First-principles data

N_O in low-density a-InGaZnO4 (5.24 g/cm³), in place of an O atom that had two Ga neighbors at 1.81 and 1.86 Å and one Zn neighbor at 2.00 Å by r2SCAN meta-GGA (remark: a learned potential made the glass; not checked against measurements, and a related check on crystals missed; a single hole may be bound too weakly; one site in one model; includes a lasting rearrangement of the glass) -> (+/0) level's depth below the conduction band minimum 1.40 eV, (+/0) level relative to the valence band maximum 0.06 eV
interstitial O in amorphous In-Ga-Zn oxide (In:Ga:Zn = 5:1:3), at a site where it rests at charge 0 as a peroxide ion, with O bonded to Ga at 1.92 Å, In at 2.46 Å, In at 2.61 Å, and O bonded to Zn at 2.11 Å, In at 2.15 Å by r2SCAN meta-GGA (remark: a learned potential made the glass; not checked against measurements, and a related check on crystals missed; the RPA puts such levels lower in energy; one site in one model) -> (0/2-) level's depth below the conduction band minimum 0.67 eV
an O vacancy holding one H in amorphous In-Ga oxide (In:Ga = 1:1), mean over sites by HISS (remark: a learned potential made the glass; not checked against measurements; some of its traps are shallow in r2SCAN, and may ionise in a larger cell) -> (+/-) level's depth below the conduction band minimum -0.44 eV, thermodynamic transition level ε(+1/-1) measured downwards from the CBM, after any downhill hop in each charge state -0.52 eV
substitutional N at the O site in a-InGaZnO with In:Ga:Zn = 1:2:1, at an O site with original Ga–O bond lengths of 1.82, 1.85 and 2.09 Å by r2SCAN meta-GGA (remark: a learned potential made the glass; not checked against measurements, and a related check on crystals missed; the RPA puts such levels lower in energy; one site in one model; includes a lasting rearrangement of the glass) -> (+/-) level's depth below the conduction band minimum 0.39 eV
interstitial O in amorphous In-Zn oxide (In:Zn = 1:3), at a site where it rests at charge 0 as a peroxide ion, with O bonded to Zn at 1.94 Å, In at 2.17 Å, and O bonded to Zn at 1.98 Å, In at 2.24 Å, In at 2.63 Å by HSE06 (relaxed in HSE06) (remark: a learned potential made the glass; not checked against measurements, and a related check on crystals missed; the RPA puts such levels lower in energy; one site in one model; includes a lasting rearrangement of the glass) -> (0/2-) level's depth below the conduction band minimum 0.64 eV
hydrogen interstitial defect in a-In-Ga-O, In/Ga = 2/1, N = 180 atoms, sample 1 by DD-PBE0 (remark: a learned potential made the glass; not checked against measurements) -> depth of the (+1/-1) level below the conduction band edge with each charge state at its most stable site and only the hydride counted at -1 -0.88 eV, trap depth below EC of the (+1/-1) level, with the energetically preferred site taken for each charge -0.45 eV
interstitial O in amorphous In-Ga-Zn-O with an In:Ga:Zn atomic ratio of 3:2:1, at a site where it rests at charge 0 as a peroxide ion, with O bonded to Ga at 1.91 Å, In at 2.16 Å, and O bonded to Zn at 1.98 Å, Ga at 2.01 Å by HSE06 (relaxed in HSE06) (remark: a learned potential made the glass; not checked against measurements, and a related check on crystals missed; the RPA puts such levels lower in energy; one site in one model) -> (0/2-) level's depth below the conduction band minimum 0.91 eV
Cl on O's site in amorphous In-Ga-Zn oxide (In:Ga:Zn = 1:3:2), at an O site originally bonded to Ga at 1.79 Å, Zn at 1.94 Å, Zn at 2.10 Å, In at 2.41 Å by HISS (remark: a learned potential made the glass; not checked against measurements; one site in one model; the ion has left its site, so it's more like an interstitial near a neutral vacancy) -> (+/-) level's depth below the conduction band minimum 0.55 eV
F on O's site in amorphous In-Ga oxide (In:Ga = 1:2), at an O site originally bonded to Ga at 1.90 Å, Ga at 1.90 Å, Ga at 1.97 Å, In at 2.54 Å by DD-PBE0 (remark: a learned potential made the glass; not checked against measurements; one site in one model; includes a lasting rearrangement of the glass) -> (+/-) level's depth below the conduction band minimum -0.60 eV
nitrogen substituting for oxygen in amorphous indium zinc oxide with In:Zn = 2:1, O site with d(O–Zn) = 1.90 Å and d(O–In) = 2.05, 2.08 Å in the defect-free cell by r2SCAN meta-GGA (remark: a learned potential made the glass; not checked against measurements, and a related check on crystals missed; the RPA puts such levels lower in energy; one site in one model; includes a lasting rearrangement of the glass) -> (+/-) level's depth below the conduction band minimum 0.27 eV
O-vacancy defect in a-In-Ga-Zn-O of metal composition In:Ga:Zn = 2:1:1 (atomic), N = 171 atoms, sample 2 by HSE06 hybrid DFT (remark: a learned potential made the glass; not checked against measurements; the RPA puts such levels lower in energy; corrected for the glass's own relaxation) -> trap depth below EC of the (+2/0) level, with the energetically preferred site taken for each charge -0.35 eV
N on O's site in amorphous In-Ga-Zn oxide (In:Ga:Zn = 1:1:2), at an O site originally bonded to Ga at 1.88 Å, Zn at 2.02 Å, Zn at 2.07 Å, Zn at 2.08 Å by HSE06 (relaxed in HSE06) (remark: a learned potential made the glass; not checked against measurements, and a related check on crystals missed; one site in one model; may include the glass's own relaxation; includes a lasting rearrangement of the glass) -> (0/-) level's depth below the conduction band minimum 1.60 eV, (+/-) level relative to the valence band maximum 1.03 eV, (0/-) level relative to the valence band maximum 1.03 eV
fluorine substituting for oxygen in amorphous gallium zinc oxide with Ga:Zn = 2:1, at an O site with original Ga–O bond lengths of 1.84, 1.86 and 1.89 Å by DD-PBE0 (remark: a learned potential made the glass; not checked against measurements; one site in one model; includes a lasting rearrangement of the glass) -> (+/-) level's depth below the conduction band minimum 0.08 eV
oxygen interstitial defect in a-In-Zn-O, In/Zn = 5/1, at a site where it rests at charge 0 as a peroxide ion, with O bonded to Zn at 1.98 Å, Zn at 2.05 Å, In at 2.22 Å, and O bonded to Zn at 2.01 Å, In at 2.42 Å, In at 2.44 Å by HSE06 (relaxed in HSE06) (remark: a learned potential made the glass; not checked against measurements, and a related check on crystals missed; one site in one model) -> (0/-) level's depth below the conduction band minimum -0.09 eV, (0/-) level relative to the valence band maximum 2.05 eV
interstitial O in amorphous In-Ga-Zn oxide (In:Ga:Zn = 4:2:3), at a site where it rests at charge 0 as a peroxide ion, with O bonded to Ga at 1.96 Å, Zn at 2.07 Å, and O bonded to Zn at 2.19 Å, In at 2.29 Å, In at 2.37 Å by r2SCAN meta-GGA (remark: a learned potential made the glass; not checked against measurements, and a related check on crystals missed; the RPA puts such levels lower in energy; one site in one model) -> (0/2-) level's depth below the conduction band minimum 0.36 eV
Na_B defect in a freestanding h-BN monolayer by HSE06 hybrid DFT (remark: the conduction band edge is a weakly bound state; such values missed their lab check) -> (+/0) level's depth below the conduction band minimum 5.68 eV, (0/-) level's depth below the conduction band minimum 2.38 eV, (-/2-) level's depth below the conduction band minimum 0.18 eV
interstitial H in amorphous In-Ga-Zn-O with an In:Ga:Zn atomic ratio of 3:1:2, N = 168 atoms, sample 3 by r2SCAN meta-GGA (remark: a learned potential made the glass; not checked against measurements; the RPA puts such levels lower in energy; the trap may ionise in a larger cell) -> trap depth below EC of the (+1/-1) level, with the energetically preferred site taken for each charge -0.83 eV
substitutional N at the O site in a-InGaZnO with In:Ga:Zn = 2:2:1, site mean by HISS (remark: a learned potential made the glass; not checked against measurements, and a related check on crystals missed) -> (+/-) level's depth below the conduction band minimum 1.25 eV, (+/-) level relative to the valence band maximum 2.17 eV
interstitial O in amorphous In-Ga-Zn-O with an In:Ga:Zn atomic ratio of 5:1:6, at a site where it rests at charge 0 as a peroxide ion, with O bonded to In at 2.20 Å, In at 2.28 Å, In at 2.55 Å, and O bonded to In at 2.23 Å, In at 2.28 Å, Zn at 2.40 Å by r2SCAN meta-GGA (remark: a learned potential made the glass; not checked against measurements, and a related check on crystals missed; a single hole may be bound too weakly; one site in one model) -> (0/-) level's depth below the conduction band minimum 0.03 eV, (0/-) level relative to the valence band maximum 1.08 eV
amorphous Ga2O3 with an O vacancy, site mean by r2SCAN meta-GGA (remark: a learned potential made the glass; not checked against measurements; the RPA puts such levels lower in energy) -> (2+/0) level's depth below the conduction band minimum 0.33 eV, thermodynamic transition level ε(+2/0) measured downwards from the CBM, after any downhill hop in each charge state 0.12 eV, thermodynamic +2/0 transition level measured down from the CBM, both charges on a single site 0.50 eV
fluorine substituting for oxygen in amorphous indium zinc oxide with In:Zn = 1:2, at an O position whose bonds to In were 2.11, 2.13, 2.26 and 2.32 Å long before the defect was created by HSE06 (relaxed in HSE06) (remark: a learned potential made the glass; not checked against measurements; one site in one model; the ion has left its site, so it's more like an interstitial near a neutral vacancy; includes a lasting rearrangement of the glass) -> (+/-) level's depth below the conduction band minimum -0.69 eV
N on O's site in amorphous In-Ga-Zn oxide (In:Ga:Zn = 2:1:3), at an O site originally bonded to Zn at 1.98 Å, Zn at 2.08 Å, In at 2.17 Å, In at 2.22 Å by HSE06 hybrid DFT (remark: a learned potential made the glass; not checked against measurements, and a related check on crystals missed; the RPA puts such levels lower in energy; one site in one model) -> (+/-) level's depth below the conduction band minimum 0.82 eV
substitutional N at the O site in a-InGaZnO with In:Ga:Zn = 3:1:1, O site with d(O–Ga) = 1.83 Å and d(O–In) = 2.07, 2.20 Å in the defect-free cell by DD-PBE0 (remark: a learned potential made the glass; not checked against measurements, and a related check on crystals missed; one site in one model) -> (+/-) level's depth below the conduction band minimum 0.74 eV, (+/-) level relative to the valence band maximum 2.23 eV
nitrogen substituting for oxygen in amorphous gallium zinc oxide with Ga:Zn = 1:5, at an O position whose bonds to Zn were 1.85, 1.94, 2.02 and 2.44 Å long before the defect was created by HSE06 hybrid DFT (remark: a learned potential made the glass; not checked against measurements, and a related check on crystals missed; the RPA puts such levels lower in energy; one site in one model; includes a lasting rearrangement of the glass) -> (+/-) level's depth below the conduction band minimum 0.90 eV
interstitial O in amorphous In-Ga-Zn-O with an In:Ga:Zn atomic ratio of 1:4:1, at a site where it rests at charge 0 as a peroxide ion, with O bonded to In at 2.17 Å, In at 2.23 Å, and O bonded to Ga at 1.93 Å, Ga at 2.02 Å by DD-PBE0 (remark: a learned potential made the glass; not checked against measurements, and a related check on crystals missed; a single hole may be bound too weakly; one site in one model) -> (0/-) level's depth below the conduction band minimum 1.28 eV, (-/2-) level's depth below the conduction band minimum 1.93 eV, (0/-) level relative to the valence band maximum 2.73 eV, (-/2-) level relative to the valence band maximum 2.09 eV
fluorine substituting for oxygen in amorphous gallium zinc oxide with Ga:Zn = 5:1, at an O site with original Ga–O bond lengths of 1.84, 1.92 and 1.96 Å by HSE06 (relaxed in HSE06) (remark: a learned potential made the glass; not checked against measurements; one site in one model) -> (+/-) level's depth below the conduction band minimum -0.42 eV
interstitial O in amorphous In-Ga-Zn oxide (In:Ga:Zn = 2:1:2), at a site where it rests at charge 0 as a peroxide ion, with O bonded to Zn at 1.99 Å, Zn at 1.99 Å, and O bonded to Zn at 1.96 Å, In at 2.24 Å by r2SCAN meta-GGA (remark: a learned potential made the glass; not checked against measurements, and a related check on crystals missed; the RPA puts such levels lower in energy; one site in one model) -> (0/2-) level's depth below the conduction band minimum 0.48 eV
N on O's site in amorphous In-Ga oxide (In:Ga = 3:1), at an O site originally bonded to Ga at 2.01 Å, In at 2.07 Å, In at 2.08 Å, In at 2.28 Å by r2SCAN meta-GGA (remark: a learned potential made the glass; not checked against measurements, and a related check on crystals missed; a single hole may be bound too weakly; one site in one model) -> (+/0) level's depth below the conduction band minimum 0.20 eV, (0/-) level's depth below the conduction band minimum 0.66 eV, (+/0) level relative to the valence band maximum 1.05 eV, (0/-) level relative to the valence band maximum 0.58 eV